Cu2Se4SiSr (I222, orthorhombic) / DFT-r2SCAN / mass per unit volume 4.92 g/cm3 / E_hull (compound itself excluded from the hull) 44 meV per atom / atomization energy per atom 3.89 eV/atom
Sc4NiGe8 (Pmm2) / DFT-PBEsol / mass per unit volume 6.06 g/cm3 / E_hull (compound itself excluded from the hull) 20 meV per atom / Fermi-level density of states 0.31 per eV per atom
Hf3O8Sn (P1, triclinic) / DFT-r2SCAN / mass per unit volume 9.29 g/cm3 / E_hull (compound itself excluded from the hull) 34 meV per atom / atomization energy per atom 7.04 eV/atom
CCaRh3 (Pm-3m, cubic) / DFT-r2SCAN / mass per unit volume 8.49 g/cm3 / E_hull (compound itself excluded from the hull) -21 meV per atom / atomization energy per atom 5.48 eV/atom / Fermi-level density of states 0.71 per eV per atom
Ag4Se4Sn (Cmcm, orthorhombic) / r2SCAN+rVV10 / mass per unit volume 6.35 g/cm3 / E_hull (compound itself excluded from the hull) 57 meV per atom / atomization energy per atom 3.17 eV/atom / Fermi-level density of states 0.01 per eV per atom
NiO3Pb (R3c, rhombohedral) / DFT-r2SCAN / mass per unit volume 8.92 g/cm3 / E_hull (compound itself excluded from the hull) 11 meV per atom / atomization energy per atom 4.28 eV/atom / Fermi-level density of states 0.08 per eV per atom
AlC2Zr4 (Cmcm, orthorhombic) / DFT-r2SCAN / mass per unit volume 5.89 g/cm3 / E_hull (compound itself excluded from the hull) 62 meV per atom / atomization energy per atom 6.67 eV/atom / Fermi-level density of states 0.45 per eV per atom
MgZn2-type Fe2Sc / DFT-r2SCAN / mass per unit volume 5.93 g/cm3 / E_hull (compound itself excluded from the hull) 18 meV per atom / atomization energy per atom 4.60 eV/atom / Fermi-level density of states 0.69 per eV per atom
Hf2Te (P63/mmc, hexagonal) / optB86b-vdW / mass per unit volume 11.58 g/cm3 / E_hull (compound itself excluded from the hull) 70 meV per atom / Fermi-level density of states 0.37 per eV per atom
In2Pr3Sn3 (Cmcm, orthorhombic) / DFT-r2SCAN / mass per unit volume 7.42 g/cm3 / E_hull (compound itself excluded from the hull) -27 meV per atom / Fermi-level density of states 0.30 per eV per atom
wolframite-type MgMoO4 (P2/c, monoclinic) / DFT-r2SCAN / mass per unit volume 4.70 g/cm3 / E_hull (compound itself excluded from the hull) -41 meV per atom / atomization energy per atom 5.59 eV/atom
Se5Sn6 (C2/m, monoclinic) / r2SCAN+rVV10 / mass per unit volume 6.25 g/cm3 / E_hull (compound itself excluded from the hull) 141 meV per atom / atomization energy per atom 3.41 eV/atom / Fermi-level density of states 0.30 per eV per atom